Calculated properties

[G₀W₀@r2SCAN] BeSi4O9 (space group Ccc2), start: r²SCAN: smallest direct quasiparticle gap from G0W0 on top of r2SCAN = 9.68 eV, ΔEg (direct minus fundamental, G0W0 from r²SCAN) = 0.22 eV
[G₀W₀@r2SCAN] Mg2TeSe (space group R3m), start: r²SCAN: smallest direct quasiparticle gap from G0W0 on top of r2SCAN = 3.58 eV, ΔEg (direct minus fundamental, G0W0 from r²SCAN) = 0.00 eV
[G₀W₀@r2SCAN] anatase (titanium dioxide), start: r²SCAN: smallest direct quasiparticle gap from G0W0 on top of r2SCAN = 4.08 eV, ΔEg (direct minus fundamental, G0W0 from r²SCAN) = 0.34 eV; vs measured: smallest direct gap 3.5 eV (anatase)
[G₀W₀@r2SCAN] tetragonal barium peroxide, start: r²SCAN: smallest direct quasiparticle gap from G0W0 on top of r2SCAN = 4.72 eV, ΔEg (direct minus fundamental, G0W0 from r²SCAN) = 0.00 eV